With r2SCAN+rVV10, we obtain for a free-standing (101) film of 7 cation layers cut from monoclinic (P21/c) HfO2 (bare) (remark: this method missed its lab check) a percentage change from bulk in the separation of cation layers 1 and 2 (labelled from the surface inwards, mean of upper and lower faces) of -27.4 %, a percentage change from bulk in the separation of cation layers 2 and 3 (labelled from the surface inwards, mean of upper and lower faces) of 17.8 % and a percentage change from bulk in the separation of cation layers 3 and 4 (labelled from the surface inwards, mean of upper and lower faces) of -2.0 %.